With r²SCAN, we obtain for a free-standing (100) nanofilm (thickness 3.07 nm) of nickel monosilicide [Pnma] (48 atomic layers thick, terminated on each side by Si 0.87 Å above the next Ni plane before relaxation, current in the [001] direction at 300 K) (remark: not checked against measurements) a ballistic conductance per unit width at E − E_F = -0.2 eV of 14.2 G₀/nm, a ballistic conductance per unit width at E − E_F = -0.1 eV of 15.4 G₀/nm, a ballistic conductance per unit width at E − E_F = +0.1 eV of 16.2 G₀/nm and a ballistic conductance per unit width at E − E_F = +0.2 eV of 16.5 G₀/nm.

With HSE06 on r²SCAN geometries, we obtain for an In atom (bonded to 6 O; 3.50 Å from the defect) at interstitial H (charge -1; as H on metal; nearest metals Ga at 1.7 Å, In at 1.9 Å, Zn at 2.2 Å, Ga at 3.0 Å and In at 3.4 Å) in amorphous In-Ga-Zn oxide (In:Ga:Zn = 3:1:2) (remark: such values missed their lab check, which had only other elements; a learned potential made the glass; the structure isn't a minimum in HSE06; usually not the lowest form at this charge) a quadrupole coupling constant C_Q of ¹¹⁵In of -179 MHz.